First-principles data

Within EAM (force field), MoWPt4 [C2/m] is found to have a cell volume per atom of 15.7 Å³ per atom.
PtRh3Al4 [Im-3m] (on the lattice of PtNi3Al4) was studied in PBEsol+SOC, where its density of electronic states g(E) within roughly 0.2 eV on either side of the Fermi level equals 0.503 states/eV per atom.
CaAgGa6 [P4/mmm] (at 5 GPa) was studied in r2SCAN meta-GGA, where its cell volume per atom equals 18.5 Å³ per atom.
Within DFT (PBEsol), CoPt [P-3m1] is found to have a total magnetic moment per atom of 1.04 μB per atom. In the lab, CoPt (CuAu type, P4/mmm) shows a saturation moment per atom of 1 μB (0 K, ordered state).